Task: estimate the DFT (PBEsol) result for neutral lanthanum on the yttrium site in LaY2Ga6 in P-31m, trigonal (27 atoms/cell).
Answer: electronic density of states near the Fermi level (within about 0.4 eV) 0.499 states/eV per atom